Computed values

gas-phase dissociative ionization e⁻ + GaF3(thf) → GaF2(thf)⁺ + F + 2 e⁻, thf: tetrahydrofuran by B2GP-PLYP-D3(BJ)//ωB97X-D3(BJ) (remark: not checked against measurements) => minimum energy thermochemically required for the reaction at 0 K 12.33 eV
SiCl4 on hydroxylated β-Ga2O3(010) with 5.8 μ1-OH and 5.8 bridging OH per nm², coverage 0.73 per nm², intact by HSE06-D3//r2SCAN+rVV10 (remark: not checked against measurements; at best metastable, as a reacted form is lower in r2SCAN+rVV10; a bond of the surface opens) => binding energy to the surface (negative if bound) -1.32 eV
methylated amorphous SiO2 (a model of SiOCH), with 2.8 Si-CH3 and 1.4 OH per nm², reaction O-[C3H9Si]* + SiH2I2 → O-SiH2I* + [C3H9Si]I at a full inhibitor layer of (dimethylamino)trimethylsilane (bound by SiMe3(NMe2) + H* → SiC3H9* + C2H7N; 0.7 per nm²), 1.45 nm² cell, gas at 10 Pa by transition-state theory on HSE06-D3(BJ)//r2SCAN+rVV10 (remark: not checked against measurements; one patch of a glass that a learned potential made; the slab may have a lower form; with estimated vibrations) => log10 of the net rate per site in s⁻¹ at 250 °C, ignoring competing reactions -17.6, log10 of the net rate per site in s⁻¹ at 400 °C, ignoring competing reactions -13.9, log10 of the net rate per site in s⁻¹ at 550 °C, ignoring competing reactions -11.5
CrB-type YSi, r2SCAN structure, axes c < a < b by r2SCAN => (ρ₀λ)_a, constant mean free path 58.8 ×10⁻¹⁶ Ω m², b-axis ρ₀λ figure of merit in the constant-mean-free-path approximation 33.4 ×10⁻¹⁶ Ω m², resistivity–mean free path product for transport along c, constant-λ approximation 8.20 ×10⁻¹⁶ Ω m², resistivity times electron mean free path (same λ for all states, from the directional mean of the conductivity) 17.8 ×10⁻¹⁶ Ω m²
reaction Ni(EtCp)2* → Ni(EtCp)* + (EtCp)* on Al/Ni-terminated NiAl(110) by r2SCAN+rVV10//rev-vdW-DF2 (remark: the same calculation in rev-vdW-DF2 missed its lab check; the saddle is mainly another motion than the bond's breaking) => activation energy from the adsorbed reactant 0.88 eV, TS energy vs. gas-phase reactant -0.15 eV
Si(111) capped by a monolayer of F, one on each topmost Si, etch step (*Si)2SiF2 + HF(g) → (*Si)SiF3 + *SiH (HF breaking the Si-Si back bond; once the site has reacted with 1 F2), 1.15 nm² cell by HSE06-D3(BJ)//r2SCAN+rVV10 (remark: not checked against measurements; an adsorbed atom starts beneath the surface; other bonds change too) => ΔE from the separated reactants to the product -0.96 eV
CH2CHCHCH2(ads) on Ru(0001), 1.02 nm² cell by r2SCAN+rVV10//rev-vdW-DF2 => mean adsorption energy per adsorbate at 1.0 per nm² (negative values mean binding) -2.90 eV, mean adsorption energy per adsorbate at 2.0 per nm² (negative values mean binding) -2.78 eV, mean adsorption energy per adsorbate at 2.9 per nm² (negative values mean binding) -2.65 eV, mean adsorption energy per adsorbate at 3.9 per nm² (negative values mean binding) -2.22 eV
bare Pt(111), one impact of a neutral 14.3 eV Xe atom, incident at 45° from the normal, on a line that passes 1.34 Å from Pt at the top and 1.03 Å from Pt at the top, slab at 0 K, depths below the host's highest atom, negative above it by r2SCAN molecular dynamics (remark: one trajectory, not a mean) => E_k(projectile) at t = 1.3 fs 14.36 eV, E_k(projectile) at t = 16.5 fs 14.40 eV, E_k(projectile) at t = 30.6 fs 14.43 eV, E_k(projectile) at t = 44.7 fs 14.34 eV, E_k(projectile) at t = 59 fs 13.89 eV, E_k(projectile) at t = 73.6 fs 12.73 eV
Be + Rb system (two neutral atoms in free space), lowest electronic state found, positive if the Rb end is positive by scalar-relativistic r2SCAN => dipole moment at R = 0.35 Å -0.67 D, dipole moment at R = 0.4 Å -0.93 D, dipole moment at R = 0.45 Å -0.82 D, dipole moment at R = 0.5 Å -0.60 D, dipole moment at R = 0.6 Å -0.08 D, dipole moment at R = 0.7 Å 0.32 D
gaseous RhMeCl2⁺, doublet, cation of: dichloro(methyl)rhodium by ωB97X-D3(BJ) (remark: a ground state's spin is unsure) => zero-point vibrational energy 1.059 eV, lowest vibrational frequency in the harmonic approximation 114 cm-1, highest ν_harm 3235 cm-1
Cl adsorbed on the Co/Si-terminated CoSi(100) surface with 16.6 preadsorbed Si atoms per nm², 1.56 nm² cell by r2SCAN+rVV10//rev-vdW-DF2 (remark: the same calculation in rev-vdW-DF2 missed its lab check on clean surfaces; the surface itself rearranges; the layer rearranges into a lower form than its reference; the slab's lower magnetic state isn't used; the clean surface's cell may differ in width) => coverage-induced change in adsorption energy from the clean surface (positive if weaker) -0.77 eV
O vacancy near the (1-100)-oriented 4H-SiC/SiO2 interface, 0.3 Å into the amorphous SiO2 from interface 2, at a site bonded to 2 Si, Fermi level at the VBM of 4H-SiC, against O2 molecules by HISS (remark: one site in one model; not checked against measurements) => ΔH_f (q = +2) 4.86 eV, ΔH_f (q = +1) 5.46 eV, ΔH_f (q = 0) 5.85 eV